Crystal  System  Method  Remark  Average DOS within approximately ±0.4 eV of the Fermi level [states/eV per atom]  Spin polarization near the Fermi level [%]  Total magnetic moment per cell [μB]  Maximum site-projected spin moment [μB]
tetragonal ZnV2O4  tantalum atom occupying a vanadium lattice site (Ta_{V}), 1 in 8  HSE12  not the ground state  0.064  99.97  16  2.316